DFT results

amorphous InGaZnO4 generated with a cooling rate of 270 K/ps, In atom (neighbours O at 2.07, 2.11, 2.22 and 2.36 Å; nearest metal Zn at 2.91 Å; 1.77 Å from the defect) with the most spin in its sphere at an O vacancy (charge +1; the missing O was bonded to 1 In and 3 Zn; nearest metals In at 1.8 Å, Zn at 2.2 Å, Zn at 2.4 Å, Zn at 2.5 Å and Ga at 3.5 Å) | r²SCAN (remark: not checked against measurements; a learned potential made the glass; it may ionize in a larger cell; this method's Ga and In couplings were 30 to 70% too small in two measured radicals; the isotropic part lacks core polarization; this form is never the stable one in HSE06) | isotropic ¹¹⁵In hyperfine coupling 3331 MHz | principal ¹¹⁵In hyperfine value (smallest in size) 3256 MHz | principal ¹¹⁵In hyperfine value (middle in size) 3260 MHz | principal ¹¹⁵In hyperfine value (largest in size) 3476 MHz